DFT results

cubic Al₃Sc (scandium trialuminide) (space group Pm3̄m, #221), L1_2 structure, uniaxial compression along [110], all other stress components relaxed by DFT-r2SCAN => strain energy at 0.8% compressive strain 0.7 meV/atom, strain energy at 2% compressive strain 4.5 meV/atom, strain energy at 4% compressive strain 18.8 meV/atom, strain energy at 6% compressive strain 45.0 meV/atom, strain energy at 8% compressive strain 85.8 meV/atom, strain energy at 10% compressive strain 143.6 meV/atom
clean W(110) surface, C atom (bonded to O and W, and to 3 W of the surface; C-O 1.27 Å, C-W 2.23 Å, C-surface W 2.08 to 2.65 Å) of intact adsorbed W(CO)6, adsorbate coverage of 0.88 per nm² by RPBE ΔSCF on r2SCAN+rVV10 geometries (remark: its lab check passed, but had no case like this; partly dissociated, with a bond stretched by over 18%; at best metastable, as a reacted form is lower) => BE(C 1s) relative to the Fermi edge with single-line experimental calibration 284.97 eV
reaction Al(C2H5)(Cp)* → Al(Cp)* + C2H5* on Al/Cu-terminated θ-CuAl2(101) by rev-vdW-DF2 (remark: this method missed its lab check) => E_TS − E_IS, with the adsorbed reactant as initial state 0.56 eV
ordered inverse spinel zinc orthostannate (space group P4₁22, #91), As_{Sn} defect by DFT-r2SCAN => unpaired-electron count n_unp at a net charge of +1 0.0, unpaired-electron count n_unp at a net charge of 0 1
fivefold-coordinated site on the α-AlF₃ (011̄2) surface, ligand transfer F* + SiCl(CH3)3 → Cl* + SiF(CH3)3, which hands Cl to a top Al atom (originally bonded to 5 F), 1.92 nm² surface cell by RPBE//r2SCAN+rVV10 (remark: not checked against measurements; the ligand ends on another atom) => reaction energy from the separated reactants to the separated products 0.07 eV, product desorption energy -0.15 eV
clean Mo(110) surface, one impact of a neutral 75 eV Ar atom, arriving at 90° to the surface plane, directed at a point 0.1 Å from the center of the broadest gap among the uppermost atoms, line of approach 1.56 and 1.72 Å from two top molybdenum atoms, target at 0 K, depths beneath the host's outermost atom, negative toward the vacuum by r2SCAN molecular dynamics (remark: one trajectory, not a mean) => projectile depth in the 22.1 fs snapshot -0.04 Å, projectile depth in the 26.4 fs snapshot 0.61 Å, projectile depth in the 30.4 fs snapshot 1.05 Å, projectile depth in the 68.8 fs snapshot 0.84 Å, projectile depth in the 163.4 fs snapshot -0.83 Å, projectile depth in the 225.9 fs snapshot -2.69 Å
gas-phase protolysis of the aluminum complex Al(CH₃CH(CH₃)O)(CH₃)₂ by N₂H₄ to give Al(CH₃CH(CH₃)O)(NH₂NH)(CH₃) + CH₄ by transition-state theory with Eckart tunneling on ωB97M-V//ωB97X-D3(BJ) (remark: this method missed its lab check on rates) => decadic logarithm of the reaction rate constant in cm³ per molecule per second at 100 °C in the high-pressure limit -18.6, decadic logarithm of the reaction rate constant in cm³ per molecule per second at 200 °C in the high-pressure limit -18.0, decadic logarithm of the reaction rate constant in cm³ per molecule per second at 300 °C in the high-pressure limit -17.5, decadic logarithm of the reaction rate constant in cm³ per molecule per second at 400 °C in the high-pressure limit -17.1
the aqueous cleavage of the Si-N bond of Si(NHSiH3)2F-NHSiH3 (a cluster model of silicon nitride) by H3PO4 with H3O⁺, 3 further explicit waters, etchant at 1 mol/L, its parts already together, an alternative to the lowest path found, associative path by ωB97M-V/C-PCM//B3LYP-D4 (remark: this method missed its lab check; ωB97M-V's Si-N barriers are far below those from measured etch rates) => maximum Gibbs energy rise from the reactants or any minimum to a later transition state at 25 °C 49.3 kJ mol⁻¹
initially bare Ag(111), after adsorbing 1.2 N per nm², removal of one surface atom as Ag(g), 0.86 nm² cell by RPBE//r2SCAN+rVV10 (remark: not checked against measurements; an upper bound) => removal energy at the easiest site found, with any ligands taken from the surface 2.43 eV
bare Ta(110) surface, ordered monolayer of the amine C18H39N (R-NH2 → RNH2*, R = octadecyl), 3.72 molecules per square nanometre, with 2 in the computational cell by BEEF-vdW on rev-vdW-DF2 geometries (remark: not checked against measurements) => energy change per molecule on reaction of the gas with the uncoated surface (negative if energy is released) -1.91 eV, bare-substrate work function 5.01 eV
amorphous indium-gallium oxide (3:1 In:Ga), O atom (bonded to 2 In and 1 Ga; 3.26 Å from the defect) at interstitial H (charge +1; as a hydroxyl; nearest metals In at 2.6 Å, In at 2.6 Å, In at 2.6 Å, In at 2.8 Å and In at 3.2 Å) by DFT-r2SCAN (remark: such values missed their lab check; a learned potential made the glass; includes a lasting rearrangement of the glass) => ¹⁷O quadrupolar coupling constant C_Q 5.60 MHz, EFG asymmetry parameter η 0.12
reaction HCOOH* → HCO* + OH* on Ru(0001) precovered with 3.1 Me-amd per nm², 1.59 nm² cell, Me-amd: N,N'-dimethylacetamidinate by harmonic transition-state theory on r2SCAN+rVV10//rev-vdW-DF2 (remark: the same calculation in rev-vdW-DF2 missed its lab check on clean surfaces' barriers; an adsorbed state may be short-lived) => log₁₀(k_−1/s⁻¹), reverse step, per site with θ = 1 for each reacting adsorbate, T = 300 °C 1.8
amorphous Al₂O₃ with 7.2 OH groups/nm², surface O atom (bonded to 2 Al; 4.9 Å below the adsorbate-free surface's top heavy atom) beside reacted Mo(NtBu)2(NMe2)2 (turned into C12H31MoN4 (with H from the slab, on O)), adsorbate coverage of 0.45 per nm² by r2SCAN on r2SCAN+rVV10 geometries (remark: one small patch, and a learned potential made the glass; the surface is metastable, as it has a lower form; other products may be lower) => atoms-in-molecules (AIM) charge on O in the ground state -1.64 e, Bader atomic charge q(O) in the core-hole final state, hole charge counted -0.91 e
amorphous InGaZnO₄ with 6.9 OH groups/nm², Si atom (in C4H11O3Si; bonded to 3 O, and to O of the surface) of the adsorbed product of the step O-Si(OEt)3* + H2O → O-Si(OH)(OEt)2* + EtOH (earlier: Si(OEt)4 binds at O-H and loses OEt as EtOH), adsorbate coverage of 0.86 per nm² by r2SCAN ΔSCF on r2SCAN+rVV10 geometries (remark: not checked against measurements; one small patch, and a learned potential made the glass; the surface is metastable, as it has a lower form; the product may have lower forms) => core-level Si 2p3/2 binding-energy shift (relative to Si bonded to 4 O in gaseous Si(OEt)4) -1.06 eV, initial-state part of the Si 2p3/2 shift (relative to Si bonded to 4 O in gaseous Si(OEt)4) -0.23 eV, final-state (screening) part of the Si 2p3/2 shift (relative to Si bonded to 4 O in gaseous Si(OEt)4) -0.83 eV
HfSiO₄ (amorphous), reaction Si-O + NH3 → Si-NH2 + H-O of one molecule with one Si-O bond, post-reaction structure for one representative 1.59 Å bond, target Si linked to 4 O, leaving-group O linked to 1 Si and 1 Hf at 157° to that bond by r2SCAN+rVV10 (remark: a learned potential made the glass; other bonds change too; the attacked bond doesn't fully break) => separation between the Si under attack and the departing O 1.86 Å, Si–N_mol distance at the attacked Si 1.88 Å, N–H distance (N from the molecule, H the transferred atom) 3.25 Å, distance between the leaving O and the transferred H 0.97 Å
vacant O site near the boundary between non-crystalline Hf₀.₅Zr₀.₅O₂ and non-crystalline SiO₂, 2.7 Å into the amorphous Hf0.5Zr0.5O2 from interface 1, total charge +1, reaction: H in the O vacancy → the vacancy + H on a nearby anion by HISS + transition-state theory with a kT/h prefactor (remark: one path at one site in one model; not checked against measurements) => common logarithm of the forward rate coefficient in s⁻¹, with zero-point correction, at 125 °C -28.8, common logarithm of the forward rate coefficient in s⁻¹, with zero-point correction, at 400 °C -11.5, log10(k_rev/s⁻¹) with zero-point energy correction at 125 °C 9.7, log10(k_rev/s⁻¹) with zero-point energy correction at 400 °C 11.2
4H-silicon carbide, Ga_{C} defect, 4H polytype, C(h) site, neutral charge state, 1 unpaired electron, defect concentration 1×10²⁰ cm⁻³ by PBEsol (partly with r2SCAN force constants) + T-matrix and Boltzmann transport (remark: the same calculation in r2SCAN missed its lab check; leaves out scattering by the defect's spin or reorientation; rough, as its electronic state depends on the k-points; sensitive to a small gap between the defect's levels) => ⟨τ_ph-def⁻¹⟩ at 2 THz (mass difference only) 0.40 ns⁻¹, ⟨τ_ph-def⁻¹⟩ at 3 THz (mass difference only) 2.6 ns⁻¹, ⟨τ_ph-def⁻¹⟩ at 4 THz (mass difference only) 12 ns⁻¹, ⟨τ_ph-def⁻¹⟩ at 6 THz (mass difference only) 190 ns⁻¹, ⟨τ_ph-def⁻¹⟩ at 8 THz (mass difference only) 90 ns⁻¹, ⟨τ_ph-def⁻¹⟩ at 12 THz (mass difference only) 63 ns⁻¹
hexagonal Ti (titanium) (space group P6₃/mmc, #194), interstitial P diffusion, slowest direction, parallel to [001] by r2SCAN+rVV10 + harmonic transition-state theory on rescaled r2SCAN geometries and vibrations (remark: not checked against measurements; most of the impurity would be trapped at vacancies, so a measured diffusivity would be lower; reaching this path from the most stable site may cost more) => base-10 logarithm of the diffusivity D (m²/s) at 100 °C -19.4, base-10 logarithm of the diffusivity D (m²/s) at 400 °C -13.1, base-10 logarithm of the diffusivity D (m²/s) at 800 °C -10.2, apparent activation energy of the diffusion coefficient at 400 °C 1.05 eV, log₁₀[D₀/(m² s⁻¹)] at 400 °C -5.3
wurtzite aluminum nitride, Be_{Al} defect, charge 0, spin 1/2, about C3v symmetry, nucleus: N with 1 Be at 1.72 Å and 3 Al at 1.89 to 1.91 Å, 3.23 Å from the atom with the most spin, mean of 3 alike by r2SCAN on HSE06 geometries => ¹⁴N quadrupole coupling constant e²qQ/h -0.40 MHz, net spin within the atom's Voronoi cell 0.029 electrons
amorphous multicomponent oxide with In, Ga and Zn cations in a mole ratio of 2:3:1, O atom (bonded to 4 In at 2.07 to 2.30 Å), melt-quench model no. 4, without defects by DFT-r2SCAN (remark: such values missed their lab check; a learned potential made the glass) => ¹⁷O quadrupolar coupling constant C_Q -3.40 MHz, EFG asymmetry parameter η 0.76
α-cristobalite SiO₂(101) slab with 4.9 single Si–OH groups per square nanometer of surface, reaction O-SiH2(NEt2)* + H2O2 → O-SiH2(OOH)* + HNEt2 (co-reactant's ligand exchange; following O-H* + SiH2(NEt2)2 → O-SiH2(NEt2)* + HNEt2; the grafted Si is bonded to one O of the surface), 1.63 nm² supercell by r2SCAN+rVV10 (remark: other bonds change too) => product bond length r(Si–O) for the newly formed bond 1.68 Å, product bond length r(H–O) for the newly formed bond 0.98 Å
C (space group Fd-3m), N on C's site next to interstitial H, charge +1, C3v symmetry by RPBE at r2SCAN's lattice => length of the defect's H-N bond 1.089 Å
bixbyite Sc2O3, Na on Sc's site, on the 8a site with 6 O neighbours at a mean 2.12 Å by DFT-HSE06 (remark: this charge state isn't settled) => nearest-neighbor Na-O distance (charge state +4) 2.10 Å, Δr(Na) from the lattice site, q = +4 0.88 Å
initial complex of CuI with AlH(CH₃)₂ on the gas-phase ligand-exchange pathway to CuH + Al(CH₃)₂I, S = 0 by ωB97X-D3(BJ) => d(Cu–I) for the bond broken by the reaction 2.44 Å, Mayer bond order of the reaction's scissile Cu–I bond 0.77, d(Al–H) for the bond broken by the reaction 1.58 Å, Mayer bond order of the reaction's scissile Al–H bond 0.95, r(Cu–H) for the bond made in the reaction 3.38 Å, Mayer bond order of the Cu–H bond formed in the reaction 0.00